Computed values

At the PBE+D3(BJ) level, lead tetrafluoride (PbF4) [I4/mmm] (keeping the SnF4 lattice) (remark: doubtful; without LO-TO splitting) shows an ω_max(Γ) of 610 cm^-1.
At the r2SCAN+rVV10 level, Ru5Rh [C2/m] (+1.6% biaxial strain in the (001) plane) shows a near-Fermi-level density of states (DOS, window half-width ≈ 0.2 eV) of 1.059 states/eV per atom.